## Ni3MnHf2 (R-3m)
PBEsol results
net magnetic moment: 0.4 μB per atom

## AlPtCoMn (F-43m), (110) plane strained biaxially by +1%
LDA results
net magnetic moment: 1.2 μB per atom